{"compound": "C40 CrSi2", "space_group": "P6222", "system": "(0001) surface, 10.5 Å film", "method": "AM05", "remark": "doubtful: it includes the strain energy of another functional's geometry", "surface energy [J/m²]": 2.33}